First-principles data

DD-PBE0 on HSE06 geometries predicts that a vacancy of In in bixbyite In2O3 (Ia-3) (charge +1, spin 1, on the In site with 6 O at a mean 2.19 Å, about C1 symmetry, nucleus: O with 3 In at 2.07 to 2.13 Å, 2.98 Å from the atom with the most spin) (remark: a lower, rearranged state exists; the state is in doubt) has an isotropic ¹⁷O hyperfine coupling a of -2.93 MHz, an axial ¹⁷O hyperfine coupling b (A∥ = a + 2b) of -2.88 MHz, a quadrupole coupling eQVzz/h of ¹⁷O of 5.52 MHz and a net spin on the atom (in its Voronoi cell) of 0.036 electrons.
BEEF-vdW on rescaled rev-vdW-DF2 geometries gives F in place of one Si atom in the top plane of the Si/Ti-terminated C54-TiSi2(131) surface (axes a < b < c, F relaxes off the site) (remark: the same calculation in rev-vdW-DF2 missed its lab check on pure metals) a substitution energy (F taken from gaseous HF minus ½ H2, Si returned to solid Si) of -1.61 eV and a segregation energy (from the like site 4.6 Å deep, negative if this site is favored) of -3.67 eV.
optB88-vdW//rev-vdW-DF2 predicts that Al(CH<sub>3</sub>)<sub>3</sub> coadsorbed with a pre-existing Cp adlayer (3.7 per nm²) on Al/Ni-terminated NiAl(110) (1.64 nm² surface supercell) (remark: the same calculation in rev-vdW-DF2 missed its lab check on clean surfaces; it may split as it lands) has an adsorption energy (negative if bound) of -0.83 eV.
RPBE predicts that a surface vacancy in fcc Rh(210) (non-reconstructed surface) (remark: the same calculation in r2SCAN missed its lab check on pure metals' adatoms; this ideal face wouldn't be stable in equilibrium) has a migration barrier (along [001]) of 1.01 eV and a migration barrier (across [001]) of 1.01 eV.
PBEsol gives Gd-doped wurtzite Al<sub>0.83</sub>Sc<sub>0.17</sub>N with Gd on 8.33% of cation sites (zero stress, one Al<sub>36</sub>Sc<sub>8</sub>Gd<sub>4</sub>N<sub>48</sub> SQS supercell, coherent switching path through the planar layered-hexagonal structure) (remark: not checked against measurements) a switching barrier of 129.6 meV per formula unit and an energy of the reversed state relative to the start, with the dopants left in place of 3.3 meV per formula unit.
PBE0-D3(BJ)//ωB97X-D3(BJ) predicts that the gas-phase ion-pair formation e⁻ + TaCl3(OiPr) → TaCl3⁻ + OiPr⁺ (rearranged) + e⁻ (remark: not checked against measurements; a ground state's spin is unsure) has a thermochemical threshold energy at 0 K of 8.81 eV.
ωB97M-V/C-PCM//B3LYP-D4 gives cleavage of the Si–O bond of Si(CH<sub>3</sub>)<sub>3</sub>–OSiH<sub>3</sub>, a molecular model of a low-κ organosilicate dielectric, by HF together with H<sub>3</sub>PO<sub>4</sub> in water (direct mechanism with no adduct intermediate, 3 additional explicit waters, preformed etchant complex at 1 mol/L) (remark: this method missed its lab check) a Gibbs energy barrier at 25 °C (largest rise from the reactants or any minimum reached first) of 118.0 kJ/mol and a log10 of the Eyring rate per bond in s⁻¹ (25 °C, 1 mol/L of preassociated etchant) of -7.9.
ωB97X-D3(BJ) predicts that the gas-phase abstraction Ir(acac)(CO)2 + OH → Ir(CH3C(O)CHC(CH2)O)(CO)2 + H2O (acac: acetylacetonate) has an activation entropy at 298 K and 1 bar (from separated reactants, doublet path) of -130.3 J/(mol K) and a zero-point contribution to the activation enthalpy (from separated reactants, doublet path) of -5.9 kJ/mol.